Formula	Space group	Theory	Volume [Å³ per atom]
Mg-In-Pt-Zn compound MgInPt2Zn2	No. 44	DFT-PBEsol	16.2